Hf2Te (P63/mmc), (0001) surface
functional: r²SCAN
E$_{surf}$: 1.06 J/m^2